{"compound": "SrCdO2", "space_group": "R-3m", "method": "DD-r2SCANH with spin-orbit coupling", "DD-r2SCANH minimum direct gap minus fundamental gap [eV]": 0.54}
{"compound": "KHI2", "space_group": "P2_1/c", "method": "r2SCANh", "calculated band gap [eV]": 4.91}
{"compound": "CoNi2", "space_group": "Cmcm", "method": "PBEsol", "average phonon-limited current spin polarization [%]": 89, "maximum spin polarization of the phonon-limited current over all directions [%]": 97, "unsigned mean current spin polarisation with phonon scattering alone [%]": 89, "phonon contribution to the resistivity at T = 300 K along the best-conducting axis [uOhm cm]": 2.03}
{"compound": "ZnGa2GeN4", "space_group": "I-42m", "method": "r2SCAN+rVV10", "E_f [eV per atom]": -0.55}
{"compound": "Zn3Si2O7", "space_group": "C2221", "system": "temperature: 300", "method": "r2SCAN", "highest principal lattice thermal conductivity (LTC) at 300 K from an r2SCAN phonon BTE calculation [W/m·K]": 11.74, "mean κ_lat at 300 K with no phonon–isotope scattering (r2SCAN phonon BTE) [W/m·K]": 10.81, "four-phonon scattering rate of heat-carrying phonons normalized to their total rate at 300 K (Boltzmann equation, r2SCAN functional) [%]": 8.5, "r2SCAN BTE mean free path Λ_50 at 50% thermal conductivity accumulation at 300 K [nm]": 100.4, "r2SCAN-BTE κ_l ∥ a at 300 K [W/m·K]": 11.15, "lattice thermal conductivity along the b axis at 300 K (BTE, r2SCAN) [W/m·K]": 8.74}
{"compound": "Hf2BAs", "space_group": "P6_3/mmc", "system": "(10-10) surface plane", "method": "r2SCAN", "E_vac − E_F [eV]": 4.71}
{"compound": "HfTa8Pt8AuGa9", "space_group": "P31m", "system": "(10-10) surface plane", "method": "r2SCAN", "E_vac − E_F [eV]": 4.43}
{"compound": "zinc-blende GeSi", "method": "HSE06", "calculated smallest direct gap [eV]": 2.54}
{"compound": "Ti2O", "space_group": "P4_2/mnm", "method": "Meep, on r2SCAN", "wire-grid polarizer extinction ratio at 365 nm [dB]": 26.7, "transmission of the wire grid at 365 nm [%]": 66}
{"compound": "RbWSbO6", "space_group": "P4_122", "method": "HSE06", "calculated band gap [eV]": 4.10}
{"compound": "InSiAs", "space_group": "Imm2", "method": "r2SCAN+rVV10", "r2SCAN-BTE κ_l ∥ a at 300 K [W/m·K]": 22.25, "lattice thermal conductivity along the b axis at 300 K (BTE, r2SCAN) [W/m·K]": 14.40, "lattice thermal conductivity κ_L in the c direction at 300 K from the phonon BTE with the r2SCAN functional [W/m·K]": 17.17, "r2SCAN BTE mean free path Λ_50 at 50% thermal conductivity accumulation at 300 K [nm]": 219.8, "mean κ_lat at 300 K with no phonon–isotope scattering (r2SCAN phonon BTE) [W/m·K]": 18.05, "four-phonon scattering rate of heat-carrying phonons normalized to their total rate at 300 K (Boltzmann equation, r2SCAN functional) [%]": 13.7}
{"compound": "Lu3ScO6", "space_group": "Ia-3", "method": "r2SCAN", "bulk modulus B_0 [GPa]": 166}
{"compound": "Ca2MgPd3", "space_group": "R-3m", "method": "r2SCAN", "mass per unit volume [g/cm^3]": 5.98, "ΔE vs. competing phases [meV atom⁻¹]": -1, "E_coh [eV per atom]": 3.72, "total density of states (TDOS) at E_F [per eV per atom]": 0.32}
{"compound": "La3AgIn2Te8", "space_group": "I-42d", "method": "r2SCAN", "cell volume per atom [Å3/atom]": 34.7}
{"compound": "Ge2SbTe4", "space_group": "R-3m", "method": "rev-vdW-DF2", "mass per unit volume [g/cm^3]": 6.26, "ΔE vs. competing phases [meV atom⁻¹]": 19, "total density of states (TDOS) at E_F [per eV per atom]": 0.50, "experiment": "Ge2SbTe4 (amorphous): density = 5.9 g/cm³ (film, X-ray reflectometry)"}
{"compound": "IrSCl", "space_group": "P63mc", "method": "HSE06", "average in-plane hole effective mass (HSE06) [m0]": 1.47}